Calculated properties

1. PtPdSe2TeS, sheet: PET-OMAD-S (machine-learned potential) mixing enthalpy ΔH<sub>mix</sub> with respect to PtPdSe<sub>2</sub>S<sub>2</sub> and PtPdSe<sub>2</sub>Te<sub>2</sub> in the same 2D structure 9.815 meV atom⁻¹